Formula, Symmetry, Theory, Remark, Result, observed
silver tantalate (AgTaO3), No. 167, r2SCAN, -, effective hole mass mh* along the direction of largest mass 3.82 m_0; splitting between the top two valence bands at the VBM 0.18 eV; smallest splitting between the lowest and next conduction bands near the conduction band minimum 1.11 eV; closest approach in energy of the top valence band to the next lower band around the VBM 0.00 eV; splitting between the spin-up and spin-down conduction band minima 0.00 eV; abs(Ev↑ − Ev↓) 0.00 eV, -
AgYS2, No. 227, r2SCAN, -, effective hole mass mh* along the direction of largest mass 0.68 m_0; splitting between the top two valence bands at the VBM 0.00 eV; p-type Fermi surface complexity factor Nv*K* 12.5, -
LiMoSe2, No. 2, r2SCAN, -, effective hole mass mh* along the direction of largest mass 27.48 m_0; splitting between the top two valence bands at the VBM 0.25 eV; smallest splitting between the lowest and next conduction bands near the conduction band minimum 0.28 eV; closest approach in energy of the top valence band to the next lower band around the VBM 0.14 eV; larger of the average electron and hole effective masses 3.35 m_0, -
CuI, P4/nmm, r2SCAN+rVV10, -, effective hole mass mh* along the direction of largest mass 1.20 m_0; splitting between the top two valence bands at the VBM 0.00 eV; smallest splitting between the lowest and next conduction bands near the conduction band minimum 1.31 eV; closest approach in energy of the top valence band to the next lower band around the VBM 0.00 eV; electron effective mass averaged in the layer plane 0.23 m_0, "CuI (γ, F-43m): hole mass = 1.4 m_e"
InCrS3, No. 161, r2SCAN, -, effective hole mass mh* along the direction of largest mass 2.56 m_0; splitting between the top two valence bands at the VBM 0.28 eV; smallest splitting between the lowest and next conduction bands near the conduction band minimum 0.49 eV; closest approach in energy of the top valence band to the next lower band around the VBM 0.01 eV, -
LiMgGaTeO6, No. 146, "a calculation of effective masses (r2SCAN on HSE06's structure, without spin-orbit coupling)", -, effective hole mass mh* along the direction of largest mass 6.43 m_0; splitting between the top two valence bands at the VBM 0.10 eV; r2SCAN minimum direct CB1–CB2 splitting near the CBM 4.63 eV, -
Li5ReO6, No. 151, r2SCAN, -, effective hole mass mh* along the direction of largest mass 7.64 m_0; splitting between the top two valence bands at the VBM 0.13 eV; smallest splitting between the lowest and next conduction bands near the conduction band minimum 0.07 eV; closest approach in energy of the top valence band to the next lower band around the VBM 0.01 eV; splitting between the spin-up and spin-down conduction band minima 0.00 eV; abs(Ev↑ − Ev↓) 0.00 eV, -
trigonal iron thiogallate, -, r2SCAN, -, effective hole mass mh* along the direction of largest mass 13.22 m_0; splitting between the top two valence bands at the VBM 0.04 eV; smallest splitting between the lowest and next conduction bands near the conduction band minimum 0.00 eV; closest approach in energy of the top valence band to the next lower band around the VBM 0.00 eV; splitting between the spin-up and spin-down conduction band minima 0.00 eV; abs(Ev↑ − Ev↓) 0.00 eV, -
SrCaTe2O6, No. 2, r2SCAN, -, effective hole mass mh* along the direction of largest mass 25.82 m_0; splitting between the top two valence bands at the VBM 0.06 eV; smallest splitting between the lowest and next conduction bands near the conduction band minimum 0.03 eV; closest approach in energy of the top valence band to the next lower band around the VBM 0.00 eV; splitting between the spin-up and spin-down conduction band minima 0.00 eV; abs(Ev↑ − Ev↓) 0.00 eV, -
Cs3TlCl4, Fmm2, r2SCAN, -, effective hole mass mh* along the direction of largest mass 4.393 m_0; splitting between the top two valence bands at the VBM 1.04 eV; larger of the average electron and hole effective masses 1.25 m_0; average effective mass m* of the heavier charge carrier relative to that of the lighter one 1.11, -
HgNbO3, P-3, r2SCAN+rVV10, -, effective hole mass mh* along the direction of largest mass 3.77 m_0; splitting between the top two valence bands at the VBM 1.00 eV; smallest splitting between the lowest and next conduction bands near the conduction band minimum 0.88 eV; closest approach in energy of the top valence band to the next lower band around the VBM 0.91 eV; splitting between the spin-up and spin-down conduction band minima 0.00 eV; abs(Ev↑ − Ev↓) 0.00 eV, -
Zn2AsPSe6, R3, r2SCAN+rVV10, or more, effective hole mass mh* along the direction of largest mass 50 m_0, -
Cd2BeSi2O7, No. 113, r2SCAN, -, effective hole mass mh* along the direction of largest mass 12.66 m_0; splitting between the top two valence bands at the VBM 0.26 eV; smallest splitting between the lowest and next conduction bands near the conduction band minimum 2.80 eV; closest approach in energy of the top valence band to the next lower band around the VBM 0.00 eV; splitting between the spin-up and spin-down conduction band minima 0.00 eV; abs(Ev↑ − Ev↓) 0.00 eV, -
CaMg5Sb2As2, P-3m1, r2SCAN+rVV10, -, effective hole mass mh* along the direction of largest mass 2.04 m_0; splitting between the top two valence bands at the VBM 0.00 eV; smallest splitting between the lowest and next conduction bands near the conduction band minimum 0.05 eV; closest approach in energy of the top valence band to the next lower band around the VBM 0.00 eV; limited electron DOS mass 1.57 m_0, -
Zn2P2Se6, P-31c, r2SCAN+rVV10, or more, effective hole mass mh* along the direction of largest mass 50 m_0, -
Mg2ZnO3, I4/mmm, "a calculation of effective masses (r2SCAN on HSE06's structure, without spin-orbit coupling)", or more, effective hole mass mh* along the direction of largest mass 50 m_0, -